First-principles data

1. first transition state in the aqueous cleavage of the Ti-N bond of Ti(OOH)(OH)2-NHTi(OH)3 (a cluster model of titanium nitride in peroxide) by H3PO4, 3 further explicit waters, etchant at 1 mol/L, a path on which the metal first binds the new group; at this point: Ti-O forms: ωB97M-V/SMD//B3LYP-D4 WBI of the forming Ti–O bond 0.16